Computed values

monoanion [Au(C3H3N2)2]⁻ in water solution, linear, singlet, ligand bound by 2 ring N; ligand, in any protonation state: imidazole by ωB97M-V/SMD//B3LYP-D4 with no outer waters -> Wiberg bond order between gold and the coordinated ring nitrogen 0.42